{"formula": "amorphous HfO2 with 6.7 OH per nm²", "case": "reaction [C8H17O3P]* + HfCl4 → Cl* + [C8H17O3P]HfCl3* at a full inhibitor layer of octylphosphonic acid (bound by OctPO3H2 + OH* → PC8H17O3* + H* + H2O; 5.0 per nm²), 1.19 nm² cell, gas at 10 Pa", "xc": "transition-state theory on rev-vdW-DF2//r2SCAN+rVV10", "remark": "not checked against measurements; one patch of a glass that a learned potential made; the product can fall back, so it assumes a further step that takes 1 s; the reference layer relaxed to a lower form; the top may be a constrained point on the way into the layer; with estimated vibrations", "log10(r_net / s⁻¹) per site at 150 °C, competing reactions neglected": -26.3, "log10(r_net / s⁻¹) per site at 250 °C, competing reactions neglected": -24.0, "log10(r_net / s⁻¹) per site at 350 °C, competing reactions neglected": -22.4}
{"formula": "bare TiN(100) slab", "case": "reaction [C8H17O3P]H* + Ru(EtCp)2 → [C8H17O3P]Ru(EtCp)* + EtCpH (Ru(EtCp)2 = bis(ethylcyclopentadienyl)ruthenium) at a full inhibitor layer of octylphosphonic acid (bound by OctPO3H2 → PC8H18O3* + ½ H2; 5.0 per nm²), less one molecule per cell,, 1.78 nm² supercell", "xc": "r2SCAN+rVV10", "remark": "not checked against measurements; a lower path may exist; from a constrained structure, not a true saddle", "transition-state energy referenced to the reactants at infinite separation [eV]": 7.11}
{"formula": "amorphous SiO2 with 4.1 OH per nm²", "case": "reaction O-H* + HfCl4 → O-HfCl3* + HCl at a full inhibitor layer of phenylphosphonic acid (bound by PhPO3H2 + OH* → PC6H6O3* + H2O; 3.4 per nm²), less one molecule per cell,, 1.45 nm² cell", "xc": "r2SCAN+rVV10", "remark": "not checked against measurements; one patch of a glass that a learned potential made; the slab has a lower form", "transition-state energy referenced to the reactants at infinite separation [eV]": -0.36, "activation barrier from the adsorbed state [eV]": 1.51, "inhibitor-induced shift in transition-state energy (inhibited minus uninhibited surface, each at its best site) [eV]": 0.37, "reaction energy with the products still adsorbed, referenced to the separated reactants [eV]": -0.42, "E(separated products) − E(separated reactants) [eV]": -0.64}
{"formula": "O-precovered W(110) (θ = 0.5 ML, threefold hollows, 2×1 structure)", "case": "MoCl5 adsorbed on a full inhibitor layer of butanethiol (bound by BuSH → C4H9S* + ½ H2; 5.3 per nm²), less one molecule per cell,, 1.70 nm² supercell, gas pressure 10 Pa", "xc": "transition-state theory on optB88-vdW//r2SCAN+rVV10", "remark": "not checked against measurements; each molecule is taken to wait as the bound ion; the adsorbed precursor is ionized, so this holds only at about one per cell; the reference layer relaxed to a lower form; with estimated vibrations", "log10 of the equilibrium site occupancy (fraction of sites) by the intact molecule at 400 °C, neglecting reactions": -1.2}
{"formula": "bare ruthenium(0001)", "case": "H2 adsorbed on a full inhibitor layer of methanethiol (bound by MeSH → CH3S* + ½ H2; 6.3 per nm²), 1.57 nm² supercell", "xc": "RPBE//r2SCAN+rVV10", "remark": "r2SCAN+rVV10 missed its lab check on layers' densities and losses", "energy of molecular adsorption, with negative values meaning bound [eV]": 0.14}
{"formula": "bare copper(111)", "case": "reaction C5H7N2* + H2 → IMe + H* at a full inhibitor layer of 1,3-dimethylimidazol-2-ylidene (bound by IMe → C5H7N2* + ½ H2; 3.4 per nm²), 1.48 nm² supercell", "xc": "optB88-vdW//r2SCAN+rVV10", "remark": "r2SCAN+rVV10 missed its lab check on layers' densities and losses", "reaction energy with the products still adsorbed, referenced to the separated reactants [eV]": -0.76, "E(separated products) − E(separated reactants) [eV]": 0.55, "energy of the separated products relative to the separated reactants, with surface annealing [eV]": 0.42, "gaseous product desorption energy [eV]": 1.31}